Computed values

| Compound | Case | Theory | Remark | Solution energy per cerium atom from fluorite CeO2, releasing monoclinic HfO2 [eV per Ce] | Change in vacuum level difference upon doping (initially higher-E_vac face minus initially lower-E_vac face) [eV] |
|---|---|---|---|---|---|
| free-standing (100) slab of polar orthorhombic (Pca21) Hf0.5Zr0.5O2 with 6 cation layers | polar axis c, Hf and Zr in alternate planes, 1×2 cell, bare, doped with 1 Ce for Hf per 51 Å² cell, dopants in the second cation layer at the face with the lower vacuum level before doping | LDA on r2SCAN+rVV10 geometries | not checked against measurements | 0.457 | 0.05 |